Calculated properties

| Compound | Space group | Theory | Remark | Enthalpy of mixing ΔH_mix from the Fm-3m end members InTe and InN [meV/atom] |
|---|---|---|---|---|
| In4Te3N | Pm-3m | PET-OMAD-S (machine-learned potential) | doubtful: the cell and its end members may not have kept one structure | 468.4 |
| In2TeN | P4/mmm | WC | doubtful: it includes the strain energy of another functional's geometry | 781.5 |